Computed values

[mBJ] GeSi2N4 (Cc), -2.25% biaxial strain in the (001) plane, other dimensions held: electron effective mass = 0.64 electron masses
[PBE] Sc5Ga2N7 (R-3m): electron effective mass = 0.39 electron masses
[LAK] Hf4SSe7 (#8), +2.4% biaxial strain in the (100) plane (remark: doubtful): electron effective mass = 0.62 electron masses
[r2SCAN] Na2PtC2 (P-3m1): electron effective mass = 0.15 electron masses
[PBE] cubic strontium difluoride (#225), +1.5% biaxial strain in the (001) plane: electron effective mass = 0.52 electron masses
[r2SCAN] SnSi2Ge3 (#9), +0.75% biaxial strain in the (001) plane (remark: doubtful): electron effective mass = 0.13 electron masses
[PBEsol] CdBe3SSe3 (#160): electron effective mass = 0.78 electron masses
[r2SCAN] Zn2Cd3Sn3O8 (#5): electron effective mass = 0.91 electron masses
[mBJ] Hg2Zn3S4Se (#44): electron effective mass = 0.21 electron masses
[PBEsol] BaSrZr2O6 (#38), +1.2% uniaxial strain along [001]: electron effective mass = 0.53 electron masses
[PBEsol] h-BN (P63/mmc): electron effective mass = 0.52 electron masses
[PBE] B3NP2 (#44), +3% biaxial strain in the (100) plane, other dimensions held (remark: doubtful): electron effective mass = 0.39 electron masses
[PBE] Ga6P3As2Sb (Cm): electron effective mass = 0.08 electron masses
[PBE] Ga2PCl (#187) (remark: doubtful): electron effective mass = 0.46 electron masses
[GFN1-xTB (tight binding)] SnSi6Ge7 (#146), -1.6% biaxial strain in the (0001) plane (remark: doubtful: the gap is so narrow that the bands may be inverted): electron effective mass = 0.31 electron masses
[PBEsol] Rb3CuO2 (#14), +4.5% shear strain between [100] and [010]: electron effective mass = 0.72 electron masses
[LDA] matlockite (PbFCl) (P4/nmm), -1.5% biaxial strain in the (001) plane: electron effective mass = 0.45 electron masses
[PBE] KScHf2O6 (#38) (remark: doubtful): electron effective mass = 2.29 electron masses
[vdW-DF2] HfSeS (#156): electron effective mass = 0.65 electron masses
[PBE] MgGe2HfO5 (#156) (remark: doubtful): electron effective mass = 0.72 electron masses
[r2SCAN] Cs4CdPb3Br12 (#229), +1.2% biaxial strain in the (001) plane: electron effective mass = 0.30 electron masses
[PBEsol] c-trizirconium tetranitride: electron effective mass = 0.35 electron masses
[PBEsol] SnSiS4 (I-4), on the lattice of SnGeS4: electron effective mass = 0.43 electron masses
[revPBE+D3(BJ)] Bi5SbSeTe8, two-dimensional crystal, -2% biaxial strain in its plane: electron effective mass = 0.11 electron masses